Within DFT-r2SCAN, AlGe8 in C2/m, No. 12 is found to have a shear modulus of 49 GPa and a Young's modulus of 118 GPa.